DFT results

We ran PBE0-D3(BJ)/SMD//B3LYP-D4 on the aqueous cleavage of the Si-Br bond of SiH(SiH3)2-Br (a cluster model of silicon after a halogen's etch) by acid hydrolysis with H3O⁺ (3 further explicit waters, etchant at 1 mol/L, associative path) (remark: this method missed its lab check; probably too high, as the hydronium must stay beside the bond) and found that its Gibbs energy change ΔG for forming the prereaction complex from the separated reactants at 25 °C is 36.2 kJ/mol, its G(adduct intermediate) − G(separated reactants) at 25 °C is 53.9 kJ/mol, its G(TS2) − G(separated reactants) for Si–Br bond breaking with H transfer at 25 °C is 56.9 kJ/mol and its ΔG of the product complex vs. separated reactants (25 °C) is 48.9 kJ/mol. When an aluminum–carbon defect pair (Al_Si–C_Si) in α-quartz SiO2 (P3221, trigonal) (charge -1, C1 symmetry, local vibrational mode: the 2nd highest of 5, in a phonon gap) is calculated with r2SCAN (remark: its lab check passed, but had no case like this), the harmonic wavenumber ν̃ is 972 1/cm, the harmonic LVM frequency (defect carbon as ¹³C instead of ¹²C) is 968 1/cm and the ω_harm (¹⁶O→¹⁸O, one O at 1.43 Å from defect C) is 963 1/cm. We ran RPBE on r2SCAN+rVV10 geometries on single Ti atom on suspended single-layer 1T-PtSe2 with one V_Se in the top face (remark: the same calculation in r2SCAN+rVV10 missed its lab check) and found that its ETS (through-sheet penetration, free atom = 0) is -2.84 eV. When CH3Cl* → CH3* + Cl* on Si-terminated TiSi(210) (b < c < a) is calculated with harmonic transition-state theory on r2SCAN+rVV10//rev-vdW-DF2 (remark: the same calculation in rev-vdW-DF2 missed its lab check on barriers), the log10 of the forward rate coefficient in s⁻¹ at 200 °C is 2.9, the log10 of the forward rate coefficient in s⁻¹ at 300 °C is 4.6, the log10 of the forward rate coefficient in s⁻¹ at 400 °C is 5.9, the log10 of the reverse rate constant in s⁻¹ at 300 °C, per site at unit coverages is -5.8 and the log10 of the reaction probability per incident gas molecule at 300 °C is -4.3. We ran r2SCAN+rVV10 on r2SCAN geometries on Na interstitial in a-Y2Si2O7 (Fermi energy at midgap) (remark: not checked against measurements; a learned potential made the glass) and found that its preferred charge state is 1 e. When a chromium interstitial in 3R-MoS2 is calculated with HSE06 (remark: a lower state may be missing; a less sure level; less sure for a partly filled d or f shell; this method missed its lab check), the charge-state transition level (+2/+1) referenced to the VBM is 0.34 eV and the charge-state transition level (+2/+1) under the CBM is 1.00 eV. We ran ωB97M-V//ωB97X-D3(BJ) on the gas-phase dissociative ionization e⁻ + VO2F → VO2⁺ + F + 2 e⁻ (remark: not checked against measurements) and found that its thermodynamic energy threshold E_thr at 0 K is 14.29 eV. We ran PBEsol on oxygen atoms inserted at random interstitial positions in WSi2 (I4/mmm, tetragonal) (c = 5.8/100 per lattice site) and found that its typical spacing from one oxygen atom to the closest other oxygen atom is 3.91 angstrom, its typical interatomic distance from oxygen to the closest tungsten atom is 2.07 angstrom, its typical interatomic distance from oxygen to the closest silicon atom is 1.79 angstrom, its typical spacing from one tungsten atom to the closest other tungsten atom is 3.14 angstrom, its typical interatomic distance from tungsten to the closest silicon atom is 2.54 angstrom and its typical spacing from one silicon atom to the closest other silicon atom is 2.57 angstrom. We ran r2SCAN on an O atom (neighbours Zn at 1.90 Å (which has 4 O), In at 2.13 Å (6 O), In at 2.15 Å (5 O); 3.86 Å from the defect) at an O vacancy holding one H (charge -1; as H on metal; the missing O was bonded to 3 In and 1 Ga; nearest metals Ga at 1.6 Å, In at 2.2 Å, In at 2.4 Å, In at 2.5 Å and Ga at 3.4 Å) in amorphous InGaZnO_x (In/Ga/Zn molar ratio 2/1/2) (remark: such values missed their lab check; a learned potential made the glass; it may ionize in a larger cell; metals trap two of the electrons, and in HSE06 such forms are almost never as stable as charge +1; includes a lasting rearrangement of the glass) and found that its nuclear quadrupole coupling constant C_Q of ¹⁷O is 4.57 MHz and its electric field gradient asymmetry parameter is 0.35. We ran ωB97X-D3(BJ) on gaseous CoCp(CO)2⁺ (doublet, cation of: dicarbonyl(cyclopentadienyl)cobalt) and found that its center-to-ligand d_min(Co–C) is 1.862 angstrom, its longest Co(center)–C(ligand) distance is 2.141 angstrom, its carbon–cobalt–carbon angle is 100 degrees and its C–Co–Cg angle (Cg = Cp ring centroid) is 126 degrees. When wurtzite GaN alloyed with Lu at 16.7% of the cation sites ((0001) growth plane, +1% biaxial strain, disorder represented by a single quasi-random Ga40Lu8N48 supercell) is calculated with r2SCAN+rVV10, the mean net Bader charge of Ga is 1.64 e, the mean net Bader charge of Lu is 1.96 e and the mean net Bader charge of N is -1.70 e. When Mo(CO)3* dissociation into Mo(CO)2* and CO* on Mo(111) is calculated with rev-vdW-DF2, the Mo-C separation at the saddle point for the dissociating bond is 2.60 angstrom, the magnitude of the imaginary vibrational wavenumber at the saddle point, slab kept rigid is 66 1/cm, the net atomic Bader charges summed over the adsorbate in the transition state is -2.52 e and the ZPE correction to the forward barrier is -0.09 eV. When K interstitial in a-Si2N2O (defect charge +1, energetically preferred site of each cell, arithmetic mean over cells) is calculated with r2SCAN (remark: a learned potential made the glass; the guest binds to a flaw of the glass in some cells), the electrons lost by K according to Bader charge analysis is 0.87 e and the net magnetic moment (spin) is 0 Bohr magnetons. When an O atom (neighbours Ga at 1.89 Å (which has 4 O), Zn at 1.96 Å (4 O), Zn at 2.04 Å (4 O), Zn at 2.09 Å (5 O); 2.46 Å from the defect) at an O vacancy (charge +2; the missing O was bonded to 1 In and 3 Zn; nearest metals Zn at 2.0 Å, Zn at 2.3 Å, In at 2.4 Å, Zn at 2.6 Å and Zn at 3.3 Å) in amorphous InGaZnO_x (In/Ga/Zn molar ratio 1/1/4) is calculated with LAK ΔSCF on r2SCAN geometries (remark: not checked against measurements; a learned potential made the glass; without the cell's charged background, about 0.2 eV higher per unit of positive charge), the oxygen 1s core-level binding energy minus its mean value in the film without defects is 0.49 eV. When the reaction Hf(NMe2)4 → HfC8H24N4(H)* (in which the surface's O-H bond parts, with what it took from the surface in brackets; Hf(NMe2)4 = tetrakis(dimethylamido)hafnium) at a full inhibitor layer of benzenethiol (bound by PhSH + OH* → C6H5S* + H2O; 4.2 per nm²) on amorphous HfO2 with 6.7 OH per nm² (1.19 nm² cell) is calculated with optB88-vdW//r2SCAN+rVV10 (remark: not checked against measurements; an unconfirmed saddle; one patch of a glass that a learned potential made; other bonds change too), the ETS relative to the separated reactants is 1.48 eV, the activation energy Ea referenced to the adsorbed state is 2.48 eV and the ΔETS, inhibited minus uninhibited surface, each at its best site is 3.75 eV. We ran CCSD(T)//ωB97X-D3(BJ) on the gas-phase dissociative electron attachment e⁻ + InMe(iBu) → InMe + iBu⁻ (remark: not checked against measurements) and found that its thermodynamic energy threshold E_thr at 0 K is 0.84 eV. We ran r2SCAN on Pt on Y's site in cubic Y2O3 (Ia-3) (on the 24d site with 6 O neighbours at a mean 2.28 Å) and found that its minimum Pt–O interatomic distance in charge state +3 is 1.93 angstrom, its off-center distance of the Pt dopant, charge state +3 is 0.02 angstrom, its minimum Pt–O interatomic distance in charge state -1 is 2.01 angstrom, its off-center distance of the Pt dopant, charge state -1 is 0.86 angstrom, its minimum Pt–O interatomic distance in charge state -3 is 2.02 angstrom and its off-center distance of the Pt dopant, charge state -3 is 1.30 angstrom. When Cu on the Sc sublattice at the Σ5 (210)[001] symmetric tilt GB of Cu3Au-type Al3Sc (area per solute atom of 1.12 nm²) is calculated with PBEsol (remark: not checked against measurements), the Rice-Wang change in cleavage work per impurity atom (negative when embrittling), impurity left in place on cleavage is 0.48 eV. When aluminum diffusing by the vacancy mechanism in Nb (Im-3m, cubic) (substitutional on the Nb site, paired with V_Nb) is calculated with optB86b-vdW on r2SCAN geometries (remark: not checked against measurements), the activation energy for migration in three dimensions is 0.72 eV, the highest transition-state energy among the impurity hops, referenced to the ground-state impurity–vacancy complex is 0.72 eV and the solute–vacancy binding enthalpy at 0 K (positive when the pair is bound) is 0.27 eV. When substitutional Os on the Ru site at the (111) intrinsic stacking fault in Ru (Fm-3m, cubic) (relative to the bulk site) is calculated with r2SCAN (VASP) (remark: not checked against measurements), the E_site at d = 1.1 Å from the fault center (hexagonal layer) is -0.012 eV, the E_seg (cubic stacking, 3.2 Å from the fault midplane) is 0.013 eV, the E_seg (cubic stacking, 5.4 Å from the fault midplane) is 0.014 eV and the E_seg (cubic stacking, 9.8 Å from the fault midplane) is 0.002 eV. When the bound vacancy–fluorine pair in Cu (Fm-3m, cubic) is calculated with r2SCAN+rVV10 on rescaled r2SCAN geometries (remark: not checked against measurements; it has a very soft mode at the vacancy, so its vibrations are rough), the log₁₀ cv for 50% F trapping at 100 °C (cv in vacancies per host atom) is -32.5, the log₁₀ cv for 50% F trapping at 400 °C (cv in vacancies per host atom) is -18.9 and the log₁₀ cv for 50% F trapping at 800 °C (cv in vacancies per host atom) is -12.7. We ran HSE06 ΔSCF on r2SCAN geometries on an O atom (neighbours Ga at 1.85 Å (which has 4 O), Ga at 1.88 Å (4 O), Ga at 1.89 Å (4 O)) in InGaZnO4 (amorphous, quench rate = 3 K/ps) (quenched sample no. 5, free of defects) (remark: not checked against measurements; a learned potential made the glass) and found that its oxygen 1s core-level binding energy minus its mean value in the film without defects is 0.60 eV. We ran r2SCAN+rVV10//rev-vdW-DF2 on the reaction HF* → F* + H* on Ni/Si-terminated NiSi(111) (remark: the same calculation in rev-vdW-DF2 missed its lab check) and found that its Ea from the adsorbed reactant is 0.13 eV and its apparent activation energy relative to the gas-phase reactant is -0.13 eV. We ran ωB97X-D3(BJ) on the transition state of the gas-phase silylation Cu(P(CH3)3)(acac) + SiH4 → Cu(P(CH3)3)(SiH3) + Hacac (singlet path; Hacac: acetylacetone (enol), acac: acetylacetonate) and found that its imaginary frequency magnitude is 1311 1/cm, its r_Cu–H (extra reactant–reactant bond) is 1.78 angstrom, its Cu-H Mayer bond order (extra bond between the reactants) is 0.19 and its Hirshfeld partial charge summed over the first reactant's atoms is 0.22 e.